Calculated properties

1. SnSiO₄ [#9]: HSE06@PBE calculated smallest direct gap 4.617 eV
2. HfGeSi₄N₈ [#160], under biaxial strain of -3% in the (101̄0) plane, other dimensions fixed: DFT-LDA mean distance to the nearest neighbour 1.814 Å, shortest distance from Hf to its first shell of neighbours 2.021 Å, longest distance from Hf to its first shell of neighbours 2.062 Å
3. WGe2 [I4/mmm]: PBE+SOC density of states within about 0.2 eV of the Fermi level 0.300 states/eV per atom, mean Fermi velocity 4.472 10⁵ m/s
4. Li₂CdV₂O₇ [#139]: PBE+U largest spin moment on one atom 0.000 μB